Simulation summary

zinc-blende CdSe [F-43m], -3% uniaxial strain along [110] | SevenNet-l3i5 (machine-learned potential) | lowest zone-center optical phonon frequency (negative if imaginary) 162.0 cm^-1
Pt3C [R-3c] | HSE06 | E_f 0.30 eV atom⁻¹
GaAl3N4 [P-43m], at 5 GPa | r2SCAN (remark: without LO-TO splitting) | top zone-centre optical mode 745 cm^-1
CdCuOS [P4/nmm] | r2SCAN | elastic stiffness constant C33 45.90 GPa | elastic stiffness constant C44 5.27 GPa | Poisson's ratio (Voigt–Reuss–Hill average) 0.340
Pb2Zn2S3Te [Pm], on the lattice of Pb2Cd2S3Te | PBEsol | calculated E_g 1.07 eV
Nb3CoMo4 [P4/mmm] | r2SCAN | lowest zone-center optical phonon frequency (negative if imaginary) 65.35 cm^-1
Cu3Sn [Pm-3m] | PBEsol | DOS within ~0.2 eV of E_F 0.282 states/eV per atom | mean magnitude of the group velocity on the Fermi surface 10.85 10⁵ m/s | direction-averaged Drude plasma frequency 8.262 eV | directionally averaged resistivity–mean free path product 8.192 10⁻¹⁶ Ω m²
AgCu2AuSn2 [I4mm], +5.4% shear strain between [110] and [001] | r2SCAN (remark: doubtful: two programs disagree under PBEsol) | maximum first-shell bond length around silver 3.327 Å